Compound	Symmetry	System	Theory	Remark	Result
rhombohedral Ca2LaZn2Ga2(11-20)	R-3m	11.1 Å film	r2SCAN+D3(BJ)	doubtful: the cells may differ in a second way, such as a distortion that only some of them made, so their differences needn't come from the stated change	work function 3.39 eV
monoclinic ordered Hf0.5Zr3.5FeNiAs2	Cm	-	PET-OMat-S (machine-learned potential)	-	transverse speed of sound in a polycrystal 2.890 km/s; elastic Debye temperature 368.0 K
trigonal RbLiHgF6(11-20)	P312	8.1 Å film	DFT-r2SCAN	doubtful: the gap is so narrow that the bands may be crossed or inverted	calculated band gap 0.14 eV
cubic ScRhCoIn(110)	F-43m	6.6 Å film	DFT-HSE06	-	work function 3.90 eV